DFT (PBEsol) predicts that polar orthorhombic (Pca21) Hf0.5Zr0.5O2 with Al on 3.12% of the cation sites and Ta on 3.12% of the cation sites (stress-free, one quasi-random Hf15Zr15AlTaO64 cell, single domain, axis 1 the long one and 3 along the polarization as counted from fluorite) (remark: not checked against measurements) has a 33 component of the piezoelectric stress tensor e of -1.52 C m⁻², a 31 component of the piezoelectric stress tensor e of -1.91 C m⁻², a 32 component of the piezoelectric stress tensor e of -1.68 C m⁻², a 15 component of the piezoelectric stress tensor e of -0.32 C m⁻² and a 24 component of the piezoelectric stress tensor e of 0.75 C m⁻².